First-principles data

Within r2SCAN on HSE06 geometries, the Vac_O–Y_Zr complex in monoclinic zirconium dioxide (charge 0, spin 1/2, on the O site with 3 Zr at a mean 2.09 Å, about C1 symmetry, nucleus: Zr with 6 O at 2.04 to 2.26 Å, with the most spin) (remark: not checked against measurements) is found to have a quadrupole coupling eQVzz/h of ⁹¹Zr of -51.0 MHz.